amorphous InGaZnO₄ (quenching rate = 3 K/ps) with one O atom replaced by N, at an O site originally bonded to Ga at 1.85 Å, Zn at 1.96 Å, In at 2.16 Å, In at 2.38 Å, Fermi level at the conduction band minimum, against ½N2 and ½O2 / HSE06 (relaxed in HSE06) (remark: a learned potential made the glass; not checked against measurements, and a related check on crystals missed; one site in one model) / formation energy at charge +1 5.90 eV / formation energy at charge 0 4.99 eV / formation energy at charge -1 3.27 eV
CH₂C(O)CHC(CH₂)O adsorbed on Rh(111) already carrying 3.0 I adatoms per square nanometre, 1.01 nm² cell / r2SCAN+rVV10//rev-vdW-DF2 (remark: the same calculation in rev-vdW-DF2 missed its lab check on clean surfaces; the slab's lower magnetic state isn't used) / formation energy taking CH₄(g), H₂O(g) and H₂(g) as reference states 5.06 eV / change in E_ads with respect to the pristine surface (positive = less strongly bound) 0.30 eV